Calculated properties

ωB97M-V without VV10//ωB97X-D3(BJ) gives gaseous SiMe2Br2 (name: dibromodimethylsilane) (remark: not checked against measurements) a mean static electronic polarizability of 13.8 Å³. scalar-relativistic r2SCAN gives the Ne–Cs pair (neutral atoms, isolated) (lowest state found, V(r)/(Z_1Z_2e²/4πε_0r)) (remark: not checked against measurements; the basis may hold a barely bound electron too tightly) a screening function (0.35 Å apart) of 0.123. DD-RSH-CAM predicts that Mo_Y in YAl3N4 (space group No. 8) (ordered alloy) has a zero phonon line (hole capture at charge +1) of 2.25 eV, a relaxation energy (hole capture at charge +1) of 0.73 eV, a mean phonon energy (hole capture at charge +1) of 86 meV, a lower bound on the Huang Rhys factor (hole capture at charge +1) of 8.5, a classical barrier to nonradiative capture (hole capture at charge +1) of 0.78 eV and an emission peak if radiative (hole capture at charge +1) of 1.52 eV. rev-vdW-DF2 gives SiFI2 adsorbed on Ru/Si-terminated CsCl-type RuSi(110) a shortest bond from adsorbate Si to surface Ru of 2.31 Å, a shortest bond from adsorbate I to surface Ru of 2.81 Å, a F-Si bond length within the adsorbate of 1.61 Å and a longest Si-I bond length within the adsorbate of 2.74 Å. scalar-relativistic r2SCAN gives an isolated pair of neutral N and Zn atoms (lowest electronic state found, spin-unrestricted) a net number of unpaired spins (1.5 Å apart) of 1, a net number of unpaired spins (1.6 Å apart) of 1, a net number of unpaired spins (1.8 Å apart) of 3 and a net number of unpaired spins (2 Å apart) of 3. r2SCAN predicts that an In atom (bonded to 5 O and 1 H; to 5 O without the defect; 1.83 Å from the defect) at an O vacancy holding one H (charge -1; as H on metal; the missing O was bonded to 3 In and 1 Zn; nearest metals Zn at 1.7 Å, In at 2.1 Å, In at 2.4 Å, In at 2.5 Å and In at 3.5 Å) in non-crystalline In–Ga–Zn oxide with [In]:[Ga]:[Zn] = 3:1:2 (remark: not checked against measurements; a learned potential made the glass; it may ionize in a larger cell; metals trap two of the electrons, and in HSE06 such forms are almost never as stable as charge +1; without the cell's charged background, about 0.2 eV higher per unit of positive charge; with the core hole its sign may differ) has an initial-state In 1s binding-energy shift (relative to its element's mean in the defect-free film) of -0.15 eV and an initial-state In 1s binding-energy shift (relative to the same atom without the defect) of -0.10 eV. r2SCAN on rescaled PBEsol geometries predicts that a free-standing 2.4 nm thick (110) film of CoAl (space group Pm-3m) (12 atomic layers, 300 K, current along [001]) (remark: not checked against measurements) has a ballistic conductance per width of 14.9 G₀/nm, a ballistic conductance per cross-sectional area of 0.483 ×10¹⁵ S/m², a ratio to the bulk's ballistic conductance per area of 1.16 and a ratio to the bulk's conductivity (at the same constant relaxation time) of 0.885. optB88-vdW on rev-vdW-DF2 geometries gives an ordered monolayer of the alcohol C4H10O (R-OH → RO* + ½ H2, R = butyl) on clean Ru(0001) (1-molecule cell, 3.97 molecules/nm²) (remark: this kind of calculation missed its lab check; such changes were mostly too negative; noisy by about 0.05 eV) a change in work function on coating of -1.92 eV. optB88-vdW//rev-vdW-DF2 predicts that the reaction SiF3* → SiF2* + F* on W(110) (remark: not checked against measurements) has a reaction energy (each species adsorbed separately) of 0.31 eV. HSE06 gives interstitial oxygen in amorphous indium gallium zinc oxide (In:Ga:Zn = 2:3:1) (peroxo species when q = 0, r(O–In) = 2.16, 2.26 Å and, for the partner atom, r(O′–In) = 2.16, 2.24 Å) (remark: a learned potential made the glass; not checked against measurements, and a related check on crystals missed; one site in one model) a transition level above valence band (0/-2) of 1.31 eV. r2SCAN+rVV10 gives the etch step (*Si)2(*SiH)SiH + H2O(g) + H2O(g) → (*Si)(*SiH)SiH(OH) + *SiH + H2O(g) (H2O breaking the Si-Si back bond, with a second H2O as the proton's relay) on Si(100)-(2×1), with one H on each dimer atom (1.18 nm² cell) (remark: not checked against measurements) a co-adsorption energy of both molecules before reaction (negative if bound) of -0.66 eV, a reaction energy (from the separated reactants to the separated products) of -0.06 eV, a reaction energy (from the separated reactants to the adsorbed products, before desorption) of -0.47 eV and a desorption energy of the gaseous product of 0.40 eV. harmonic transition-state theory on r2SCAN+rVV10//rev-vdW-DF2 predicts that the reaction SiF2* → SiF* + F* on Si-terminated hexagonal MoSi2(10-11) (remark: the same calculation in rev-vdW-DF2 missed its lab check on barriers) has a log10 of the forward rate constant in s⁻¹ (200 °C) of 8.6, a log10 of the forward rate constant in s⁻¹ (300 °C) of 9.2, a log10 of the forward rate constant in s⁻¹ (400 °C) of 9.7, a log10 of the backward rate constant in s⁻¹ (300 °C, per site at unit coverages) of 9.7 and a log10 of the reaction probability per collision from the gas (300 °C) of 0.0. RPBE on r2SCAN geometries gives Cu at an Ti site in a-TiSi (averaged over sites) (remark: not checked against measurements; a learned potential made the glass; other atoms move most in some hops; sites were chosen for an easy hop of the host's atom) a barrier to hop into a neighbouring Ti vacancy of 0.13 eV. r2SCAN+rVV10 predicts that an unsupported 8-cation-layer HfO2 (011) slab cleaved from the monoclinic P21/c phase (equilibrium in-plane lattice, per-area values based on the as-cut area, adsorbate-free) (remark: this method missed its lab check) has a change from the bulk in the spacing between cation layers 1 and 2 (counted from the surface, mean of both faces) of -18.1 %, a change from the bulk in the spacing between cation layers 2 and 3 (counted from the surface, mean of both faces) of 6.3 %, a change from the bulk in the spacing between cation layers 3 and 4 (counted from the surface, mean of both faces) of -3.3 % and a change from the bulk in the spacing between cation layers 4 and 5 (counted from the surface, mean of both faces) of 1.8 %. r2SCAN+rVV10//rev-vdW-DF2 gives the surface reaction Rh(CH3)Cl2* + H* ⟶ RhCl2* + CH4* on the Rh(111) slab (remark: the same calculation in rev-vdW-DF2 missed its lab check; the slab's lower magnetic state isn't used) an activation barrier from the separately adsorbed reactants of 0.70 eV. r2SCAN + T-matrix and Boltzmann transport predicts that Sn on B's site in BN (space group F-43m) (charge +1, no free-carrier scattering, 1e20 defects/cm³) (remark: this method missed its lab check on dopants that give free carriers) has a mean phonon-defect scattering rate from the mass change alone (3 THz) of 2.6 ns⁻¹, a mean phonon-defect scattering rate from the mass change alone (4 THz) of 13 ns⁻¹, a mean phonon-defect scattering rate from the mass change alone (6 THz) of 580 ns⁻¹, a mean phonon-defect scattering rate from the mass change alone (8 THz) of 270 ns⁻¹, a mean phonon-defect scattering rate from the mass change alone (12 THz) of 67 ns⁻¹ and a mean phonon-defect scattering rate from the mass change alone (16 THz) of 57 ns⁻¹. r2SCAN+rVV10 with HSE06 band edges gives Sb on Ge's site in cristobalite-like GeSe2 (space group I-42d) (remark: a charge may not be stable; this method missed its lab check) a transition level above valence band (+1/0) of 1.05 eV, a transition level below conduction band (+1/0) of 1.32 eV, a transition level above valence band (0/-1) of 1.13 eV and a transition level below conduction band (0/-1) of 1.25 eV. rev-vdW-DF2 gives the band of the O-H stretch of hydrogen-bonded OH bonded to Si (one mode per cell) on amorphous SiO2 with 2.1 OSiMe3 and 2.1 OH per nm² (1.5 nm² cell) (remark: not checked against measurements; one small patch, and a learned potential made the glass) an infrared intensity (per cell, field normal to the surface) of 29 km/mol. HSE06 gives Hf-substitutional Sn in freestanding ML 1T-HfS2 (remark: a lower bound, as the guest's own compounds aren't counted; not checked against measurements) a formation energy when neutral (Hf-rich, with Sn from α-Sn) of 4.43 eV and a formation energy when neutral (S-rich, with Sn from α-Sn) of -0.88 eV. a mean-field microkinetic model on RPBE//rev-vdW-DF2 (worse than guessing on published processes) predicts that the IrF6/SiH4/H2 thermal ALD process for IrSi on Si-terminated IrSi(011) (b < a < c) (doses: 10 Pa for 2 s then 100 Pa for 10 s then 100 Pa for 10 s, with 5 s purges) (remark: this model missed its lab check; saturation is unsure, as dense layers rebuild the surface; a dose's limit may be the assumed depth at some temperatures) has a lowest temperature of the ALD window (scanned from 50 to 400 °C) of 175 °C and a highest temperature of the ALD window (scanned from 50 to 400 °C) of 250 °C. HSE06 ΔSCF on r2SCAN geometries gives an O atom (neighbours Zn at 2.00 Å (which has 5 O), In at 2.11 Å (5 O), In at 2.12 Å (5 O), Ga at 2.15 Å (4 O); 2.66 Å from the defect) at an O vacancy holding one H (charge +1; as H on metal; the missing O was bonded to 2 In and 1 Ga; nearest metals Ga at 1.7 Å, In at 2.2 Å, In at 2.3 Å, Zn at 2.7 Å and Zn at 3.5 Å) in non-crystalline In–Ga–Zn oxide with [In]:[Ga]:[Zn] = 4:2:3 (remark: not checked against measurements; a learned potential made the glass; without the cell's charged background, about 0.2 eV higher per unit of positive charge) a core-level O 1s binding-energy shift (relative to its element's mean in the defect-free film) of 0.20 eV. r2SCAN with semicore states gives an O atom (bonded to 2 In and 2 Ga at 1.88 to 2.41 Å) in low-density a-InGaZnO4 (ρ = 4.75 g/cm³) (pristine structure from quench run 6) (remark: such values missed their lab check; a learned potential made the glass) a quadrupole coupling C_Q of ¹⁷O of -3.05 MHz. scalar-relativistic MP2 gives the Zr–Au pair (neutral atoms, isolated) (lowest electronic state found, classical scattering, repulsive part of the potential, vs. center-of-mass energy) (remark: not checked against measurements) a momentum-transfer cross section (at 100 eV) of 5.14 Å² and a momentum-transfer cross section (at 300 eV) of 3.40 Å². PBEsol gives Nb5Ga4 (space group P63/mcm) (r2SCAN structure) a mean Fermi velocity of 3.26 ×10⁵ m/s.